Computed values

With PBE, we obtain for TiMoN2 [P-3m1] an electronic DOS in a window of about ±0.2 eV centered on the Fermi energy of 0.271 states/eV per atom and a Fermi-surface average of v_F of 3.659 10⁵ m/s. Calculations on the (100) facet of tungsten diarsenide [C2/m] (film thickness 15.8 Å) with PBE yield an electronic DOS in a window of about ±0.2 eV centered on the Fermi energy of 0.553 states/eV per atom. Calculations on an ultrathin sheet of nickel(II) chromate [C2/m] (2L) with PBE+D3(BJ) yield an electronic DOS in a window of about ±0.2 eV centered on the Fermi energy of 0.442 states/eV per atom, an electron spin polarization in an energy window around E_F of 94.49 % and a maximum site-projected spin moment of 1.871 μ_B. Calculations on an ultrathin sheet of Ni2P2As3F3 [Cm] (2L) with LDA (remark: doubtful) yield an electronic DOS in a window of about ±0.2 eV centered on the Fermi energy of 0.235 states/eV per atom. Calculations on the (100) facet of Co6Pd [C2/m] (film thickness 4.2 Å) with vdW-DF-C09 yield an electronic DOS in a window of about ±0.2 eV centered on the Fermi energy of 1.095 states/eV per atom, an electron spin polarization in an energy window around E_F of -71.50 % and a maximum site-projected spin moment of 1.886 μ_B. With PBE, we obtain for a (001) film of TiSi2 (about 11 Å thick, with Hf for the outermost Ti) an electronic DOS in a window of about ±0.2 eV centered on the Fermi energy of 0.462 states/eV per atom. Calculations on a film with its surfaces parallel to the (100) planes of RuNi (~8 Å slab cut parallel to the {111} planes of the cubic parent structure) with PBEsol yield an electronic DOS in a window of about ±0.2 eV centered on the Fermi energy of 1.423 states/eV per atom. With PBE, we obtain for a film with its surfaces parallel to the (11-20) planes of hafnium metal (approximately 10 Å thick, with Sc on the outermost Hf sites) an electronic DOS in a window of about ±0.2 eV centered on the Fermi energy of 0.871 states/eV per atom. With PBEsol, we obtain for the (11-20) facet of TiNiSi4 [R-3m] (film thickness 9.1 Å) an electronic DOS in a window of about ±0.2 eV centered on the Fermi energy of 0.424 states/eV per atom. With LDA, we obtain for the (010) facet of NbW2 [Fmmm] (film thickness 11.4 Å) an electronic DOS in a window of about ±0.2 eV centered on the Fermi energy of 0.801 states/eV per atom. With PBE+D3(BJ), we obtain for an ultrathin sheet of ScSbSeTe2 [R3m] (2L) (remark: doubtful) an electronic DOS in a window of about ±0.2 eV centered on the Fermi energy of 0.238 states/eV per atom. Calculations on a sheet of α-TiCl3 [R-3] (1 layer) with LDA yield an electronic DOS in a window of about ±0.2 eV centered on the Fermi energy of 0.686 states/eV per atom, an electron spin polarization in an energy window around E_F of 98.83 % and a maximum site-projected spin moment of 0.735 μ_B. Calculations on B2 MgRh with revPBE (remark: doubtful) yield an electronic DOS in a window of about ±0.2 eV centered on the Fermi energy of 0.601 states/eV per atom. With PBE, we obtain for B2 CoFe [Pm-3m] an electronic DOS in a window of about ±0.2 eV centered on the Fermi energy of 0.689 states/eV per atom, a Fermi-surface average of v_F of 3.572 10⁵ m/s, an electron spin polarization in an energy window around E_F of -57.22 % and a maximum site-projected spin moment of 2.805 μ_B. As measured, it has an ordered moment of 2.9 μB (for Fe). With r2SCAN, we obtain for a film with its surfaces parallel to the (0001) planes of titanium (approximately 12 Å thick, with Al on the outermost Ti sites) an electronic DOS in a window of about ±0.2 eV centered on the Fermi energy of 0.668 states/eV per atom. With PBE, we obtain for a film with its surfaces parallel to the (010) planes of ZrNi (approximately 15 Å thick, with Hf on the outermost Zr sites) an electronic DOS in a window of about ±0.2 eV centered on the Fermi energy of 0.829 states/eV per atom.